Compound; System; Method; Remark; Mean absolute ⁷¹Ga quadrupolar coupling constant C_Q over all sites [MHz]; Mean absolute ⁷¹Ga quadrupolar coupling constant C_Q over the 15 sites coordinated by 4 O atoms [MHz]; Mean absolute ⁷¹Ga quadrupolar coupling constant C_Q over the 8 sites coordinated by 5 O atoms [MHz]
amorphous InGaZnO₄; 24 Ga atoms, pristine, quenched model 7; r2SCAN with semicore states; "such values missed their lab check; a learned potential made the glass"; 15.7; 14.9; 17.4